compound; space group; method; remark; formation energy per atom [eV per atom]
orthorhombic Ti4C3O; Cmmm, #65; hybrid DFT (HSE06); -; -1.5
tetragonal zinc hafnium nitride (ZnHfN2); I-42d, #122; DFT (LDA); doubtful: it includes the strain energy of another functional's geometry; -1.2
monoclinic La3Y2LuSb3Bi3; Cm, #8; DFT (r2SCAN); -; -1.3
monoclinic bismuth aluminum oxide (BiAlO3); Cm, #8; DFT (LDA); -; -2.3
tetragonal strontium tin nitride (SrSnN2); I-42d, #122; DFT (r2SCAN); -; -0.5
Ta4Mo; R-3m; MACE-MPA-0 (machine-learned potential); -; -0.1
trigonal GaAlAsBi; P3m1, #156; DFT-PBEsol; -; -0.1
orthorhombic barium strontium ruthenium phosphide (BaSrRu4P4); Cmmm, #65; hybrid DFT (HSE06); -; -1.1
tetragonal magnesium thallium antimonide (MgTlSb); P4/nmm, #129; PET-OMAD-S (machine-learned potential); -; -0.2
tetragonal KLiSO4; I-4, #82; PBEsol+D3; -; -2.0
tetragonal Al2Cu2RhPtTi2; P-4m2, #115; DFT (r2SCAN); -; -0.7
rhombohedral SrPd3PtAg intermetallic; R3m, #160; WC; doubtful: it includes the strain energy of another functional's geometry; -0.3
AgSbTe; C2/c; vdW-DF3-opt1; doubtful: it includes the strain energy of another functional's geometry; 0.0
triclinic SnGaKSeS3; P1, #1; DFT (LDA); -; -0.8
orthorhombic Cd3S2Se; Imm2, #44; DFT-PBEsol; -; -0.6
PrAuGe; P63mc; DFT-PBEsol; -; -0.8
monoclinic Cs2BrClF4; P2/m, #10; r2SCAN+D3(BJ)-ATM; -; -1.9
orthorhombic lanthanum gold sulfide (LaAuS2); Pnnm, #58; r2SCAN+D3(BJ); doubtful: it includes the strain energy of another functional's geometry; -1.7
trigonal In4P3As; P3m1, #156; r2SCAN+D3(BJ); doubtful: it includes the strain energy of another functional's geometry; -0.4
MnNiCu; I4mm; hybrid DFT (HSE06); -; -0.1
orthorhombic In5AsP2SO2; Pmm2, #25; DFT-PBEsol; -; -0.5
rhombohedral Ca2Mg3Zn intermetallic; R-3m, #166; DFT (r2SCAN); -; -0.1
cubic VIr7 intermetallic; Fm-3m, #225; SevenNet-0 (machine-learned potential); -; -0.2
tetragonal beryllium copper indium telluride (Be2CuInTe4); I-42m, #121; hybrid DFT (HSE06); doubtful: it includes the strain energy of another functional's geometry; -0.4
defect chalcopyrite Ga2CdSe4; -; DFT (r2SCAN); doubtful: it includes the strain energy of another functional's geometry; -0.7
monoclinic copper bismuth oxide (CuBi3O6); P2/m, #10; r2SCAN-L; -; -1.1
orthorhombic scandium aluminum nitride (Sc5AlN6); Cmmm, #65; r2SCAN+D3(BJ)-ATM; -; -2.1
triclinic calcium chloride (CaCl4); P-1, #2; DFT (r2SCAN); -; -1.6
tetragonal YPdAuAg intermetallic; I-4m2, #119; DFT (r2SCAN); -; -0.6
triclinic calcium magnesium bismuth nitride (CaMg3Bi2N6); P1, #1; DFT-PBEsol; -; -0.2
tetragonal lithium barium scandium phosphide (LiBaScP2); I-4m2, #119; DFT-PBEsol; -; -1.1
monoclinic Ba4O3F2; C2/m, #12; r2SCAN+D4; -; -3.2